Calculated properties

ordered Ba0.5Sr0.5Hf0.75Zr0.25O3 in #2 by HSE06 (remark: doubtful: it includes the strain energy of another functional's geometry) => ΔH_mix relative to BaSrHf2O6 (Cmcm) and BaSrZr2O6 (Cmcm) 0.256 meV/atom